We ran DFT-LDA on FeSi₂C₆P₆ (P3̄1m) and found that its theoretical bandgap energy is 0.35 eV.

We ran BEEF-vdW on Pd7Ag (Fm-3m) and found that its density of states N(E) averaged over approximately EF ± 0.2 eV is 1.725 states/eV per atom, its G_Hill is 39.76 GPa, its VRH-averaged elastic modulus E is 108.6 GPa, its c11 is 163.3 GPa, its c12 is 120.7 GPa and its c44 is 60.25 GPa.

We ran r²SCAN+D3(BJ) on Ca₃CuN₂O (P4/mmm) (uniaxially strained by +2% along [001]) and found that its density of states N(E) averaged over approximately EF ± 0.2 eV is 0.533 states/eV per atom, its energy relative to the unstrained structure is 3.954 meV/atom and its longitudinal stress in uniaxial tension (+) or compression (−) is 4.200 GPa.

We ran DSH on C₁₂H₁₄N₄O₆Zn (P1̄) (under 0.5 GPa pressure) and found that its theoretical bandgap energy is 6.07 eV.

We ran SevenNet-0 (machine-learned potential) on Co₂Ga₃ (P3̄m1) and found that its volume is 13.7 Å3/atom.

We ran DFT (PBEsol) on coesite (SiO2) (C2/c) (+1.6% biaxial strain in the (010) plane, other dimensions held) and found that its theoretical bandgap energy is 5.37 eV. In the lab, unstrained SiO2 (amorphous, fused silica) shows a band gap of 8.9 eV.

When PtCu₄Ni₂ (P1̄) is calculated with r2SCAN meta-GGA, the formation energy is -0.03 eV/atom.

We ran r2SCAN meta-GGA on Cr2CN (Ama2) and found that its formation energy is -0.21 eV/atom.

When Xe (Im3̄m) is calculated with G0W0+BSE, the lowest direct exciton binding energy is 1.605 eV, the lowest bright exciton energy is 8.284 eV, the onset of the high-absorption region (α ≥ 10/μm) is 8.040 eV, the reflectance (589 nm) is 3.572 %, the RI at 589 nm is 1.466 and the RI at 193 nm is 1.682. In the lab, Xe (solid, Fm-3m) shows an exciton binding energy of 1 eV (Γ(3/2) exciton series, VUV absorption exciton series) and a refractive index of 1.485 (at 589 nm, 80 K).

We ran GAM on Cd₂HgS₃ (Imm2) and found that its G_Hill is 17.03 GPa, its VRH-averaged elastic modulus E is 45.44 GPa, its Poisson's ratio (Hill) is 0.334, its longitudinal wave speed cL in a polycrystal is 3.602 km s⁻¹ and its isotropic aggregate VS is 1.799 km s⁻¹.

When Li₂BaSiO₄ (I4̄2m) (+2% biaxial strain in (100), no Poisson relaxation) is calculated with r2SCAN meta-GGA, the onset of the high-absorption region (α ≥ 10/μm) is 6.516 eV, the reflectance (589 nm) is 7.414 %, the RI at 589 nm is 1.748, the 589 nm extinction coefficient is 0.000, the RI at 193 nm is 2.201 and the 193 nm extinction coefficient is 0.127.

We ran DFT (PBEsol) on Co₂AgCu₂In (P3m1) and found that its density of states N(E) averaged over approximately EF ± 0.2 eV is 1.100 states/eV per atom, its spin polarisation near the Fermi level is -62.63 % and its largest on-site spin moment is 1.100 μ_B.

When ScInS₂ (R3m) (under 3 GPa pressure) is calculated with HSE06 hybrid DFT, the theoretical min. direct gap is 2.005 eV.

When LiFeI₄ (P2/m) (spins antiparallel between neighbouring (100) planes) is calculated with HSE06 hybrid DFT (remark: doubtful: a label or description may not fit the structure that was computed), the largest on-site spin moment is 3.893 μ_B.

We ran vdW-DF-cx on Mo2NiAs (P21/m) (remark: doubtful: it includes the strain energy of another functional's geometry) and found that its formation energy is -0.05 eV/atom.

We ran r2SCAN meta-GGA on Sc₂CoAl (P4/mmm) (using the Sc₂CoIn cell parameters) and found that its magnetic moment per atom is 0.22 μB/atom.

When a sheet of Mo2S2SeTe is calculated with r²SCAN+rVV10 (remark: doubtful), the electron affinity (EA) is 4.37 eV.

We ran r²SCAN+D3(BJ) on Bi4O3Te3 (R3m) and found that its formation energy is -0.56 eV/atom.

We ran rev-vdW-DF2 on ZrS₃ (P2₁/m) and found that its volume is 20.7 Å3/atom.

We ran r2SCAN meta-GGA on PtPd₇ (Cmmm) (uniaxially strained by -1.5% along [001]) and found that its maximum first-shell Pd–neighbour separation r_max is 2.794 angstrom and its mean lateral strain ε_lat is 0.675 %.

We ran DFT (PBEsol) on AgInTe₂ (P2₁) and found that its ΔE relative to the Pna21 configuration is 27.88 meV/atom.

We ran HSE06 hybrid DFT on BaAu₂SnSeS₃ (P1) and found that its theoretical min. direct gap is 1.530 eV.

We ran rSCAN on rock-salt AlN (uniaxially strained by -1% along [110]) and found that its reciprocal of the direction-averaged inverse hole effective mass is 0.586 m_0, its energy relative to the unstrained structure is 1.574 meV/atom and its longitudinal stress in uniaxial tension (+) or compression (−) is -6.055 GPa.

When Na₃SeH (Pm3̄m) is calculated with PET-MAD-S 1.6 (machine-learned potential), the volume is 17.8 Å3/atom.